PbLi2GeS3Se (Cmm2), ordering with Cm symmetry, 44% of pairs unlike by rSCAN (remark: doubtful: it includes the strain energy of another functional's geometry) → E − E(Cm order, 50% unlike pairs) 2.323 meV/atom